Relaxed structures from a DFT study of interstitial H near the interface of amorphous La2O3 on amorphous SiO2

They can include metastable forms and reference structures, such as a clean host or a free molecule. Learned potentials proposed many of the starting structures, and made any amorphous part.

A periodic cell (La36O124Si35), relaxed in r2SCAN:
195
Lattice="11 0 0 0 11 0 0 0 26.0342" pbc="T T T"
O 4.524 5.773 0.016
Si 1.339 3.891 0.097
La 4.888 10.44 0.07
O 5.715 8.086 0.289
O 0.899 8.197 0.35
La 1.311 0.848 0.478
O 7.382 10.834 0.581
O 9.942 0.447 0.821
La 8.686 2.986 0.79
O 0.089 3.281 0.928
O 2.707 3.349 0.859
La 10.295 6.447 0.936
O 2.997 10.416 1.085
La 2.774 7.044 1.397
O 6.043 3.269 1.566
O 8.743 4.985 2.193
O 5.363 10.561 2.443
La 7.228 8.999 2.492
O 0.85 6.091 2.628
O 9.526 8.349 2.645
La 6.421 5.332 2.808
O 1.229 0.856 2.915
O 8.552 2.021 2.86
O 4.077 5.774 2.93
La 10.017 0.023 3.287
La 2.717 3.86 3.335
La 6.297 1.558 3.447
O 2.618 8.287 3.405
La 3.123 10.606 3.473
O 6.373 7.498 4.034
O 3.932 2.138 4.122
La 9.632 3.924 4.212
La 0.206 7.584 4.277
O 7.883 10.279 4.386
O 6.896 4.002 4.537
O 0.992 3.642 4.867
O 10.103 1.67 5.018
La 3.985 7.224 4.993
O 0.306 9.886 5.056
O 3.591 4.963 5.58
O 9.983 5.797 5.615
La 1.212 1.493 5.74
O 6.22 1.39 5.787
O 3.166 10.353 5.902
La 7.435 8.478 6.09
La 5.305 3.509 6.237
O 1.803 7.387 6.207
La 8.405 1.003 6.418
La 1.492 5.066 6.805
O 5.292 8.111 6.881
La 1.377 9.513 7.093
O 8.715 3.08 7.556
O 7.388 10.276 7.615
La 4.906 10.577 7.614
O 10.566 0.336 7.744
O 1.501 2.713 7.659
La 8.846 5.593 7.807
O 8.912 7.919 7.816
O 6.314 4.973 7.985
O 5.059 2.029 8.298
O 10.951 5.099 8.62
O 2.736 10.809 8.635
O 2.934 5.258 8.793
La 4.812 6.658 8.984
La 10.52 2.642 9.109
La 9.341 9.861 9.122
La 6.996 2.998 9.281
La 3.069 2.372 9.406
O 4.926 9.126 9.731
O 8.729 1.329 10.049
O 8.568 4.581 10.111
O 0.308 8.903 10.347
La 1.302 5.725 10.449
O 1.191 3.385 10.7
La 2.621 9.719 10.696
O 6.093 6.521 11.042
O 3.135 7.185 11.014
O 2.781 1.003 11.273
O 8.519 9.729 11.339
O 4.062 3.784 11.54
La 6.36 8.825 11.519
O 6.551 2.671 11.591
La 7.986 5.296 12.122
La 8.315 1.049 12.241
Si 5.323 3.282 12.436
O 5.85 10.949 12.441
O 10.652 6.263 12.597
La 10.308 8.734 12.557
La 2.008 2.518 12.694
O 10.906 1.45 12.806
La 4.199 6.164 12.758
O 1.616 9.508 12.975
O 1.912 5.047 13.124
O 8.775 3.306 13.239
O 5.881 4.566 13.246
O 8.166 7.604 13.296
O 4.671 2.151 13.462
Si 5.074 0.577 13.688
Si 0.554 5.628 13.788
O 5.654 7.803 13.779
O 9.687 10.567 14.028
O 3.675 10.857 14.086
Si 10.697 0.786 14.274
Si 2.225 10.148 14.306
Si 7.101 7.781 14.512
O 10.742 4.477 14.611
Si 9.458 3.451 14.679
O 1.196 0.327 14.851
O 6.178 0.572 14.895
O 0.969 6.818 14.88
O 10.034 2.003 15.201
O 7.322 9.178 15.33
O 3.536 6.373 15.411
O 2.492 8.927 15.358
O 7.359 6.584 15.608
O 8.313 4.091 15.673
Si 2.229 7.382 15.725
Si 6.742 10.522 15.989
O 5.652 4.746 16.2
Si 7.254 5.14 16.322
Si 4.244 5.42 16.589
O 7.893 0.262 16.855
O 3.112 4.309 16.945
O 5.47 10.181 16.933
O 2.089 7.354 17.343
O 0.989 2.87 17.747
O 7.632 5.171 17.921
O 4.471 6.411 17.853
Si 8.32 1.136 18.131
O 9.928 1.325 18.195
O 7.604 2.59 18.177
Si 2.395 3.539 18.177
Si 3.326 7.43 18.407
Si 5.196 9.871 18.481
O 3.431 2.393 18.642
O 3.922 8.902 18.579
Si 10.78 2.567 18.791
O 9.786 3.849 18.909
Si 8.161 3.959 18.862
O 6.552 9.192 19.095
O 4.837 0.236 19.281
O 1.961 4.544 19.382
O 7.867 0.417 19.501
Si 3.769 1.318 19.8
O 2.838 6.941 19.842
Si 7.605 9.946 20.074
O 2.425 0.551 20.277
O 0.391 2.215 20.26
O 9.049 9.232 20.279
O 7.637 4.082 20.393
Si 2.492 5.535 20.541
O 4.398 2.171 21.03
Si 1.11 1.027 21.111
O 3.828 4.827 21.101
O 0.335 8.233 21.232
O 0.042 10.831 21.211
Si 10.259 9.432 21.363
O 6.8 10.104 21.456
O 1.468 5.934 21.743
Si 4.394 3.544 21.883
Si 7.457 3.832 21.977
Si 1.33 7.483 22.271
O 2.861 8.081 22.272
O 5.881 3.888 22.364
O 1.653 1.551 22.545
O 8.001 2.372 22.474
O 8.156 5.008 22.82
O 9.538 9.411 22.799
Si 6.28 10.097 22.948
O 3.508 3.342 23.227
O 4.729 9.693 23.165
Si 3.859 8.353 23.496
O 6.353 0.574 23.601
Si 2.458 2.197 23.799
O 4.909 7.185 23.843
O 0.807 7.753 23.774
O 7.155 9.05 23.811
Si 7.549 1.666 23.878
Si 8.738 8.707 23.988
O 8.964 7.13 24.057
Si 8.303 5.659 24.295
O 8.784 0.848 24.56
O 1.352 2.986 24.706
O 0.957 10.331 24.741
O 3.367 1.331 24.817
O 6.992 2.73 24.925
O 3.019 8.633 24.867
O 6.853 5.918 25.021
Si 1.313 8.813 24.965
O 9.219 4.882 25.323
Si 5.521 6.815 25.331
O 9.179 9.312 25.418
La 4.852 3.496 25.718
Si 8.816 10.844 25.887
O 1.344 5.47 25.96

A periodic cell (HLa72O248Si70, charge +1), relaxed in HSE06:
391
Lattice="11 11 0 -11 11 0 0 0 26.0342" pbc="T T T"
Si 1.357 14.933 0.021
Si 1.339 3.827 0.096
La -6.077 10.457 0.101
La 4.861 10.451 0.055
O -5.289 8.132 0.246
O 0.963 8.117 0.33
O 5.652 8.105 0.28
O 0.956 19.239 0.303
La 1.322 11.908 0.418
La -9.676 11.823 0.501
O 7.387 10.77 0.562
O -3.585 10.876 0.617
La -2.333 2.948 0.787
O 9.946 11.403 0.842
La -2.255 14.054 0.792
O 0.118 14.296 0.84
O 2.718 14.395 0.798
O 0.08 3.223 0.914
O 2.707 3.317 0.881
La -0.702 6.391 0.879
O -1.024 11.445 0.857
La -0.651 17.496 0.89
O 2.968 10.463 1.048
O -7.968 10.444 1.125
La 2.786 6.899 1.344
La 2.817 18.173 1.386
O -4.861 14.294 1.554
O 5.988 14.319 1.594
O -2.244 4.909 2.17
O -2.159 16.002 2.228
O 5.321 10.639 2.435
O -1.51 8.08 2.509
La -3.674 8.995 2.457
La 7.2 9.049 2.486
O -5.587 10.592 2.456
O 0.955 17.225 2.55
O 0.887 6.017 2.581
O -1.526 19.359 2.572
La -4.526 5.349 2.833
La -4.5 16.36 2.766
O 4.123 5.665 2.932
O 1.317 11.996 2.869
O 8.471 12.997 2.864
O -2.324 13.117 2.903
O 4.112 16.822 2.93
O -9.709 11.884 2.988
La 2.688 15.01 3.227
O 2.722 8.187 3.32
La 10.015 11.036 3.297
La -0.866 11.162 3.324
La 2.776 3.789 3.352
O -8.265 8.389 3.402
La 3.002 10.486 3.395
La -4.565 12.54 3.402
La 6.215 12.605 3.434
La -7.805 10.664 3.494
O -4.61 7.533 4.01
O 6.364 7.521 4.008
La -1.293 3.912 4.136
La 0.228 7.552 4.138
O -6.835 13.213 4.133
La 0.123 18.596 4.216
O -2.979 10.254 4.297
O 3.856 13.402 4.273
La -1.441 14.926 4.304
O 7.86 10.278 4.39
O 6.904 15.069 4.59
O -4.014 15.18 4.552
O 0.559 9.823 4.682
O 0.988 14.849 4.802
O 1.03 3.646 4.857
La 4.021 7.098 4.925
O -0.913 1.697 5.006
La -7.021 7.217 4.957
O 0.147 20.812 4.985
O -0.716 12.667 5.118
O -0.941 5.722 5.601
La 1.521 12.738 5.59
O 3.587 4.922 5.653
O -4.443 12.533 5.692
O 3.56 16.055 5.673
O -1.057 16.891 5.654
La 1.191 1.504 5.791
O 6.168 12.391 5.779
O 3.095 10.779 5.853
La -3.68 8.578 6.037
O -8.08 10.733 6.009
O 1.801 7.363 6.069
La 7.382 8.55 6.065
La -5.624 14.451 6.135
O 1.744 18.411 6.065
La 5.262 14.555 6.193
La 8.381 12.019 6.368
La -2.395 11.968 6.555
La 1.398 5.134 6.724
O -5.82 8.245 6.838
O 5.244 8.167 6.817
La 1.425 16.217 6.771
La 1.378 9.521 6.925
La 1.272 20.448 7.067
La 4.858 10.749 7.461
O -2.228 14.149 7.55
O -2.342 3.01 7.6
O -3.704 10.313 7.597
O 7.346 10.363 7.611
O -0.574 10.628 7.635
O 1.521 2.8 7.702
La -2.262 5.488 7.709
O 1.475 13.819 7.69
O -2.492 7.737 7.798
La -6.181 10.516 7.777
O 10.559 11.277 7.773
La -2.211 16.661 7.767
O -2.267 18.952 7.875
O -4.704 15.994 8.034
O -4.788 4.913 8.073
O -5.997 13.073 8.257
O 4.946 13.059 8.283
O -0.133 5.146 8.543
O 2.819 10.22 8.581
O -0.096 16.323 8.628
O -8.208 9.774 8.679
La 4.912 6.777 8.89
O 2.893 16.477 8.862
O 2.904 5.556 9.011
La -0.446 2.675 9.11
La -6.144 6.836 9.051
La -1.868 9.535 9.133
La 9.233 9.881 9.159
La -3.973 13.952 9.209
La -0.445 13.98 9.222
La 6.981 13.938 9.279
La -7.848 13.996 9.366
La 3.145 14.058 9.37
O -5.772 9.155 9.79
O 5.06 9.021 9.874
O -2.103 12.43 9.942
O -2.494 4.535 10.106
O 8.839 12.333 10.085
O -2.443 15.534 10.138
La 0.952 6.007 10.405
O -0.258 8.214 10.472
La 1.191 17.177 10.458
O 0.152 19.619 10.522
O 1.078 3.628 10.696
O 1.156 14.761 10.743
La 3.064 10.101 10.768
O -8.4 12.222 10.819
La -8.245 9.805 10.901
O 2.704 12.363 10.943
O 5.974 6.504 11.134
O -4.899 6.61 11.132
O 3.195 18.331 11.147
O -2.579 9.845 11.425
O 8.44 9.785 11.392
O -4.494 13.355 11.513
O -6.851 14.763 11.538
O 2.844 7.512 11.579
O 6.499 13.473 11.589
O 4.143 14.87 11.561
La 6.349 8.778 11.698
La -4.682 8.877 11.731
La -2.997 5.337 12.101
La -2.433 12.146 12.123
La -2.997 16.312 12.129
H 2.322 8.007 12.236
La 8.452 12.142 12.256
O 5.03 10.665 12.351
Si -5.626 14.096 12.386
Si 5.362 14.233 12.439
La 1.945 2.541 12.525
O -6.29 10.468 12.473
La -0.803 8.688 12.624
La 1.995 13.703 12.6
O -0.344 17.295 12.648
La -0.757 19.766 12.631
O -0.328 6.191 12.676
La 4.268 5.963 12.828
La 4.25 17.147 12.805
O 1.585 9.606 12.932
O 0.052 12.475 12.924
O -0.018 1.436 13.032
O -9.507 9.713 13.09
O -2.187 3.363 13.24
O 1.949 4.953 13.245
O -2.159 14.364 13.221
O -4.995 15.354 13.181
O 5.985 15.496 13.215
O 1.95 16.131 13.202
O -2.847 18.569 13.335
O -2.832 7.573 13.368
O -6.408 13.025 13.364
O 4.608 13.133 13.424
Si -6.335 11.432 13.739
Si 4.796 11.522 13.678
Si 0.562 16.662 13.834
Si 0.579 5.552 13.86
O 5.669 7.612 13.883
O -5.32 7.712 13.931
O -1.467 10.702 13.911
O 9.449 10.678 13.995
O 3.369 11.122 14.331
Si -0.362 11.779 14.339
Si -0.456 0.764 14.45
Si 2.076 10.131 14.37
Si -9.012 10.2 14.532
O -7.751 11.236 14.512
Si -3.865 7.737 14.619
Si 7.119 7.704 14.588
O -4.983 11.263 14.641
O 6.11 11.366 14.644
O -0.23 15.479 14.63
Si -1.579 3.475 14.72
O -0.261 4.441 14.705
Si -1.522 14.474 14.69
O 0.971 6.765 14.924
O 0.919 17.837 14.948
O 0.916 11.052 15.068
O -10.208 11.061 15.246
O -0.992 13.025 15.224
O -1.127 2.013 15.292
O 2.526 8.839 15.258
O 3.55 6.31 15.413
O -8.511 8.896 15.368
O -3.61 9.149 15.394
O 7.303 9.123 15.363
O 3.502 17.363 15.438
O -2.744 4.096 15.68
O -3.567 6.594 15.732
Si 2.253 7.326 15.721
O -2.678 15.072 15.683
O -3.545 17.556 15.688
Si 2.206 18.368 15.767
Si -4.299 10.502 15.907
Si 6.701 10.51 15.902
O -5.318 15.746 16.186
O 5.645 15.786 16.209
Si -3.753 5.14 16.385
Si -3.717 16.111 16.369
Si 4.267 5.391 16.608
O -3.199 11.448 16.629
Si 4.232 16.436 16.617
O 7.819 11.352 16.718
O 5.447 10.234 16.885
O 3.152 4.279 16.974
O -5.483 10.188 16.958
O 3.123 15.315 16.983
O 2.125 7.344 17.334
O 2.074 18.349 17.38
O 1.009 2.848 17.744
O 0.975 13.901 17.733
O 4.505 6.403 17.845
O 4.473 17.438 17.861
O -3.372 5.149 17.973
Si 8.308 12.133 18.043
Si -2.707 12.152 17.993
O -3.363 16.146 17.961
O -1.084 1.309 18.131
O -1.1 12.344 18.077
Si 2.41 3.51 18.19
O -3.425 13.586 18.203
O 7.603 13.583 18.178
Si 2.385 14.534 18.192
Si 3.357 7.418 18.399
Si 5.199 9.878 18.434
Si 3.324 18.444 18.422
O 3.937 8.896 18.536
Si -5.795 9.859 18.499
O -7.095 8.922 18.559
O 3.399 13.36 18.622
O -7.555 13.366 18.651
Si -0.238 13.54 18.75
Si -0.214 2.524 18.762
O -1.197 3.811 18.896
Si -2.817 3.928 18.882
O -1.226 14.815 18.937
Si -2.844 14.932 18.903
O 6.548 9.169 19.025
O -4.495 9.123 19.167
O -6.137 11.225 19.292
O 4.842 11.226 19.252
O -3.12 11.296 19.28
O 1.983 4.519 19.391
O 7.871 11.357 19.381
O 1.972 15.521 19.417
O 2.878 6.916 19.829
Si -7.208 12.301 19.81
Si 3.774 12.301 19.78
O 2.853 17.935 19.851
Si -3.378 9.92 20.037
Si 7.616 9.909 20.001
O 0.393 2.161 20.229
O 9.063 9.208 20.22
O 0.375 13.136 20.2
O -1.942 9.207 20.28
O -8.546 11.531 20.282
O 2.448 11.526 20.282
O -3.311 4.051 20.415
O -3.369 15.068 20.425
Si 2.516 5.519 20.539
Si 2.52 16.529 20.552
O -6.585 13.161 21.036
O 4.418 13.175 20.985
O 3.839 4.807 21.119
Si -9.872 11.998 21.097
Si 1.117 11.996 21.088
O 3.87 15.832 21.087
O 0.348 8.204 21.214
O 0.062 10.793 21.213
O 0.335 19.199 21.194
O 0.074 21.792 21.167
Si -0.729 20.408 21.305
Si -0.726 9.399 21.356
O 6.822 10.083 21.388
O -4.098 10.255 21.436
O 1.494 5.929 21.733
Si 4.428 14.536 21.848
O 1.514 16.94 21.762
Si -6.601 14.524 21.898
Si -3.511 3.841 21.994
Si -3.545 14.827 22.006
O -8.128 8.128 22.225
O 2.877 8.086 22.242
Si 1.357 18.502 22.241
Si 1.355 7.477 22.256
O 5.909 14.866 22.347
O -5.119 14.871 22.39
O -9.334 12.521 22.535
O 1.651 12.559 22.511
O -2.989 13.376 22.503
O 8.05 13.41 22.536
O -1.45 20.426 22.739
O -2.855 5.059 22.812
O -1.421 9.368 22.802
O -2.848 16.008 22.837
Si -4.668 10.127 22.906
Si 6.317 10.079 22.886
O -6.223 9.72 23.049
O 4.764 9.688 23.11
O -7.486 14.304 23.239
O 3.543 14.33 23.188
Si -7.115 8.414 23.43
Si 3.876 8.369 23.458
O 6.406 11.55 23.542
O -3.822 9.031 23.733
O 7.184 9.027 23.747
O -4.597 11.559 23.656
O 0.844 18.811 23.738
O -6.094 7.231 23.808
O 4.903 7.188 23.828
O 0.847 7.752 23.759
Si -8.525 13.145 23.801
Si 2.475 13.209 23.751
Si -3.428 12.682 23.913
Si 7.554 12.659 23.896
Si -2.231 19.712 23.928
Si -2.249 8.711 23.991
O -1.974 18.141 23.987
O -2.026 7.136 24.148
Si -2.726 5.671 24.302
Si -2.674 16.704 24.283
O -2.175 11.908 24.608
O 8.791 11.872 24.605
O 1.379 14.03 24.639
O 1.364 2.905 24.724
O -10.027 10.382 24.74
O -7.944 8.732 24.801
O 3.045 8.679 24.826
O 0.936 10.307 24.788
O -7.602 12.304 24.828
O 3.354 12.34 24.786
O -3.996 13.749 24.947
Si 1.352 19.867 24.919
O -4.186 5.933 25
Si 1.342 8.8 24.966
O 6.939 13.673 24.96
O -4.097 17.023 25.02
O -1.849 4.846 25.323
Si 5.527 6.839 25.31
Si -5.5 6.86 25.296
O -1.777 15.94 25.337
O 9.207 9.313 25.358
O -1.845 9.355 25.411
La -6.125 14.468 25.748
La 4.85 14.565 25.711
O 1.348 5.396 25.924
Si 8.828 10.816 25.886
Si -2.157 10.88 25.911
O 1.349 16.509 25.918
O 4.575 5.743 26.014
O 4.493 16.838 26.021

A periodic cell (HLa72O248Si70, net moment 1 μB), relaxed in HSE06:
391
Lattice="11 11 0 -11 11 0 0 0 26.0342" pbc="T T T"
La 4.924 10.443 0.034
Si 1.363 3.845 0.09
La -6.093 10.461 0.081
Si 1.34 14.896 0.062
O -5.316 8.122 0.245
O 0.941 8.144 0.316
O 5.657 8.105 0.266
O 0.968 19.233 0.28
La 1.336 11.846 0.429
La -9.677 11.826 0.508
O 7.405 10.748 0.57
O -3.6 10.853 0.573
La -2.276 2.969 0.782
O -1.035 11.427 0.817
O 9.957 11.404 0.848
La -2.266 14.044 0.789
O 2.714 14.357 0.815
O 0.105 3.213 0.887
O 2.721 3.317 0.876
La -0.686 6.429 0.931
O 0.116 14.238 0.889
La -0.652 17.512 0.909
O 3.039 10.441 1.033
O -7.978 10.424 1.116
La 2.789 6.98 1.378
La 2.825 18.204 1.395
O -4.864 14.326 1.535
O 5.942 14.364 1.587
O -2.201 4.912 2.195
O -2.165 15.998 2.217
O -5.598 10.622 2.425
O 5.38 10.648 2.425
La -3.72 9.036 2.479
La 7.214 9.047 2.546
O 0.897 6.09 2.607
O -1.508 8.177 2.551
O 0.958 17.252 2.571
O -1.515 19.338 2.576
La -4.508 5.405 2.774
O 8.473 13.005 2.832
La -4.527 16.381 2.782
O 4.105 5.729 2.925
O 1.269 11.771 2.863
O -2.372 13.071 2.877
O 4.145 16.865 2.889
O -9.755 11.832 2.967
La 2.753 15.036 3.246
La 10.011 10.992 3.312
La -0.917 11.093 3.278
La 2.731 3.85 3.359
O 2.697 8.262 3.362
O -8.186 8.402 3.405
La 3.164 10.532 3.388
La -4.64 12.61 3.369
La 6.23 12.685 3.391
La -7.808 10.684 3.496
O -4.579 7.538 4.001
O 6.341 7.519 4.035
O -6.933 13.194 4.057
La -1.392 3.886 4.217
La 0.165 7.541 4.242
O 3.702 13.197 4.189
La -1.394 14.926 4.249
O -3.033 10.262 4.34
La 0.112 18.553 4.272
O 7.9 10.194 4.463
O -4.072 15.129 4.516
O 6.851 15.104 4.51
O 1.02 14.814 4.748
O 0.961 3.631 4.844
La -6.971 7.216 4.949
O -0.979 1.64 5.013
La 3.973 7.162 4.97
O 0.235 9.796 4.99
O -0.716 12.692 5.01
O 0.179 20.78 4.997
La 1.525 12.657 5.474
O 3.608 15.991 5.545
O 3.556 4.931 5.579
O -1.024 5.776 5.584
O -1.095 16.842 5.636
O -4.557 12.536 5.658
O 6.265 12.529 5.667
La 1.149 1.459 5.762
O 3.108 10.461 5.872
O -8.082 10.712 6.031
La 7.412 8.445 6.122
La -3.561 8.52 6.054
O 1.772 18.358 6.06
O 1.76 7.4 6.165
La -5.65 14.479 6.166
La 5.319 14.59 6.249
La -2.47 11.963 6.352
La 8.333 11.977 6.409
La 1.429 5.085 6.739
O -5.715 8.226 6.784
La 1.522 16.116 6.781
O 5.243 8.072 6.886
La 1.3 9.593 6.988
La 1.322 20.396 7.085
O -3.606 10.322 7.532
O 1.607 13.71 7.535
O 1.51 2.727 7.649
O -2.299 3.053 7.575
O 7.307 10.258 7.593
O -2.242 14.043 7.559
La 4.841 10.484 7.659
La -2.211 5.585 7.771
O -2.163 7.894 7.806
La -6.107 10.457 7.758
O -0.496 11.174 7.83
O 10.593 11.319 7.781
La -2.151 16.576 7.844
O -2.161 18.893 7.897
O -4.702 5.004 7.974
O -4.74 15.9 7.999
O -5.952 12.982 8.258
O 5.102 13.011 8.277
O -0.108 5.096 8.542
O 2.716 10.873 8.641
O -0.045 16.07 8.601
O -8.077 9.547 8.653
O 2.882 5.248 8.779
O 2.91 16.441 8.755
La 4.805 6.615 8.946
La -0.379 13.561 8.95
La -0.456 2.567 9.059
La -6.18 6.847 9.059
La -1.802 9.8 9.162
La 9.268 9.873 9.177
La -3.96 13.902 9.242
La 3.102 13.313 9.343
La -7.846 13.836 9.303
La 7.009 14.034 9.274
O -5.523 9.09 9.683
O 4.806 9.065 9.706
O -2.129 12.364 10.03
O -2.502 4.691 10.11
O 8.734 12.349 10.055
O -2.575 15.601 10.12
La 1.028 5.793 10.394
O 0.186 8.819 10.437
La 1.355 16.705 10.413
O 0.153 20.028 10.491
O 1.223 14.368 10.611
O 1.094 3.542 10.656
La 2.493 9.829 10.694
O -8.465 12.114 10.782
O 3.027 7.027 10.908
La -8.476 9.735 10.871
O 5.976 6.51 11.092
O 3.162 18.27 11.061
O -4.955 6.595 11.161
O 2.771 12.026 11.234
O 8.361 9.744 11.33
H 3.497 7.752 11.441
O -6.834 14.7 11.441
O -2.522 9.831 11.46
O -4.482 13.292 11.543
O 4.022 14.817 11.534
La 6.171 8.808 11.598
O 6.493 13.704 11.558
La -4.665 8.88 11.703
La -3.071 5.3 12.142
La -3.022 16.36 12.113
La 8.184 12.034 12.231
La -2.417 12.155 12.211
Si -5.639 14.064 12.349
O -6.349 10.407 12.437
Si 5.281 14.308 12.422
La 1.993 2.498 12.508
O 5.836 10.999 12.484
O -0.304 6.25 12.588
La -0.734 8.737 12.621
La 2.034 13.594 12.635
O -0.388 17.308 12.575
La -0.816 19.803 12.589
La 4.276 5.97 12.829
La 4.209 17.214 12.795
O -0.019 12.514 12.873
O 1.514 9.615 12.982
O 0.101 1.451 13.08
O -9.554 9.623 13.121
O -5.041 15.336 13.148
O 1.873 16.089 13.061
O -2.245 3.283 13.232
O 1.927 4.974 13.165
O -2.2 14.385 13.236
O 5.848 15.571 13.243
O -6.444 12.99 13.317
O -2.84 18.601 13.324
O -2.821 7.555 13.366
O 4.627 13.181 13.453
Si -6.385 11.387 13.687
Si 5.031 11.612 13.717
Si 0.527 16.673 13.747
Si 0.566 5.585 13.792
O 5.685 7.56 13.88
O -5.319 7.729 13.936
O 9.423 10.734 13.926
O -1.288 10.646 14.028
O 3.63 10.899 14.098
Si 2.197 10.164 14.314
Si -0.257 11.829 14.334
Si -0.459 0.778 14.432
Si -9.056 10.166 14.539
O -7.809 11.226 14.465
O -0.307 4.477 14.606
Si -3.857 7.742 14.609
Si 7.125 7.739 14.566
O -5.031 11.229 14.599
O -0.253 15.527 14.604
Si -1.593 3.458 14.683
Si -1.526 14.505 14.684
O 0.97 6.784 14.878
O 1.194 11.324 14.947
O 6.107 11.602 14.943
O 0.952 17.833 14.858
O -0.949 13.062 15.206
O -1.106 2.027 15.303
O 2.481 8.902 15.308
O 7.252 9.192 15.294
O -10.267 10.993 15.262
O 3.526 6.341 15.406
O -8.495 8.885 15.382
O -3.596 9.165 15.374
O 3.497 17.333 15.416
O -2.733 4.116 15.659
O -3.578 6.609 15.746
Si 2.23 7.365 15.704
O -2.672 15.104 15.696
O -3.505 17.619 15.703
Si 2.204 18.349 15.733
Si -4.321 10.504 15.873
Si 6.715 10.533 15.992
O -5.311 15.814 16.163
O 5.657 15.775 16.218
Si -3.744 5.144 16.382
Si -3.705 16.166 16.36
Si 4.262 5.429 16.591
O -3.242 11.497 16.571
Si 4.237 16.418 16.6
O 7.899 11.249 16.832
O -5.485 10.177 16.943
O 3.168 4.292 16.965
O 5.477 10.174 16.968
O 3.131 15.294 16.972
O 2.101 7.362 17.322
O 2.052 18.31 17.346
O 1.008 2.862 17.742
O 0.981 13.883 17.717
O 4.484 6.432 17.839
O 4.46 17.431 17.84
Si -2.73 12.165 17.948
O -3.363 5.132 17.974
O -1.121 12.351 18.037
O -3.371 16.17 17.96
Si 8.345 12.112 18.11
O -1.05 1.299 18.197
Si 2.42 3.513 18.172
O -3.437 13.599 18.201
O 7.631 13.562 18.183
Si 2.391 14.515 18.179
Si 3.325 7.43 18.397
Si 3.301 18.432 18.389
O -7.118 8.912 18.522
Si -5.811 9.843 18.478
Si 5.194 9.856 18.508
O 3.912 8.899 18.594
O 3.403 13.34 18.615
O -7.557 13.352 18.619
Si -0.249 13.537 18.717
Si -0.195 2.54 18.788
O -1.193 3.816 18.926
Si -2.815 3.916 18.892
O -1.223 14.824 18.891
Si -2.841 14.948 18.883
O 6.538 9.159 19.123
O -4.52 9.102 19.161
O -3.138 11.271 19.209
O -6.15 11.21 19.274
O 4.84 11.217 19.308
O 1.994 4.506 19.385
O 1.979 15.499 19.408
O 7.88 11.378 19.463
O 2.84 6.91 19.818
Si -7.209 12.298 19.789
Si 3.762 12.3 19.795
O 2.828 17.93 19.819
Si -3.387 9.913 20.001
Si 7.621 9.922 20.06
O -1.948 9.203 20.244
O 9.066 9.209 20.245
O 0.346 13.135 20.176
O 0.425 2.188 20.252
O -8.543 11.532 20.281
O 2.428 11.534 20.286
O -3.331 4.027 20.423
O -3.336 15.087 20.414
Si 2.506 5.512 20.534
Si 2.512 16.527 20.532
O -6.577 13.172 21
O 4.388 13.189 20.997
O 3.835 4.816 21.119
Si -9.86 12.004 21.107
Si 1.09 12.007 21.079
O 3.868 15.851 21.081
O 0.344 8.207 21.195
O 0.044 10.796 21.188
O 0.343 19.212 21.186
O 0.073 21.807 21.181
Si -0.737 9.398 21.326
Si -0.721 20.417 21.32
O -4.084 10.277 21.404
O 6.85 10.118 21.453
O 1.477 5.921 21.725
O 1.501 16.938 21.74
Si -6.588 14.527 21.877
Si 4.399 14.551 21.856
Si -3.538 3.813 22.004
Si -3.528 14.839 21.992
Si 1.344 7.472 22.239
O 2.873 8.071 22.234
Si 1.362 18.499 22.226
O 2.88 19.112 22.198
O -5.106 14.882 22.354
O 5.882 14.861 22.364
O -9.315 12.515 22.544
O 1.609 12.581 22.503
O -2.98 13.385 22.487
O 8.003 13.371 22.539
O -2.863 5.009 22.835
O -1.437 9.374 22.767
O -2.839 16.013 22.838
O -1.441 20.418 22.755
Si 6.314 10.074 22.933
Si -4.677 10.152 22.866
O -6.23 9.73 22.985
O 4.762 9.67 23.122
O -7.454 14.291 23.225
O 3.489 14.358 23.181
Si -7.108 8.424 23.397
Si 3.871 8.346 23.455
O 6.377 11.533 23.624
O -4.623 11.588 23.609
O 0.828 7.745 23.74
O -3.837 9.067 23.713
O 0.856 18.811 23.723
O 4.909 7.173 23.816
O -6.077 7.253 23.783
O 7.19 9.022 23.783
Si -8.505 13.151 23.801
Si 2.439 13.216 23.751
Si 7.541 12.649 23.927
Si -3.436 12.686 23.89
Si -2.222 19.707 23.947
Si -2.269 8.716 23.953
O -1.974 18.135 24.005
O -2.065 7.138 24.065
Si -2.735 5.676 24.303
Si -2.673 16.695 24.294
O -2.194 11.883 24.569
O 8.792 11.864 24.612
O 1.394 2.946 24.704
O -10.027 10.388 24.73
O 1.347 14.011 24.664
O 3.033 8.641 24.818
O -7.935 8.753 24.765
O 0.955 10.304 24.751
O -7.595 12.306 24.833
O 3.344 12.347 24.761
Si 1.334 8.791 24.942
O -3.996 13.748 24.932
Si 1.36 19.875 24.901
O -4.196 5.936 25.003
O 6.951 13.681 24.985
O -4.106 17.003 25.019
O -1.84 4.899 25.346
Si 5.523 6.833 25.307
Si -5.518 6.862 25.28
O -1.773 15.932 25.344
O -1.843 9.337 25.376
O 9.233 9.309 25.369
La -6.128 14.491 25.741
La 4.825 14.566 25.697
Si 8.842 10.809 25.897
Si -2.17 10.862 25.875
O 1.357 5.418 25.96
O 4.556 5.758 26.016
O 1.325 16.472 25.964
O 4.453 16.839 25.97
